Calculated properties

- LuVHg (Fmm2), -3% biaxial strain in the (010) plane, other dimensions held: PBEsol magnetization M 0.00 Bohr magnetons per atom
- CEuO$_{3}$ (R3m), under an applied pressure of 3 GPa: PBE magnetization M 1.40 Bohr magnetons per atom
- quadruple perovskite BiMn$_{7}$O$_{12}$ (Cm): PBE+U magnetization M 1.40 Bohr magnetons per atom
- BCFe (P6$_{3}$mc), constrained to the OsBC lattice: PBE magnetization M 0.95 Bohr magnetons per atom
- BiGaMn$_{6}$ (P$\bar{6}$m2), +1.6% axial strain in the [0001] direction: PBE magnetization M 1.34 Bohr magnetons per atom
- O$_{8}$Ti$_{3}$V (P$\bar{4}$m2): PBE magnetization M 0.08 Bohr magnetons per atom
- BaBiMnP (I$\bar{4}$m2), constrained to the BaMnPSb lattice: PBE magnetization M 0.00 Bohr magnetons per atom
- CoFe$_{2}$Pd (P4/mmm), (001) in-plane biaxial strain of -3.6%, no out-of-plane cell relaxation: PBE magnetization M 1.85 Bohr magnetons per atom